Calculated properties

Compound; System; Theory; Mean Bader charge of Si [e]; Mean Bader charge of Zr [e]; Mean Bader charge of Sn [e]; Mean Bader charge of O [e]
tetragonal ZrO2:Si,Sn (P42/nmc, 3.12% Si and 3.12% Sn relative to all cations); fully relaxed Zr30SiSnO64 supercell, one special quasi-random structure; r2SCAN+rVV10; 3.30; 2.70; 2.59; -1.36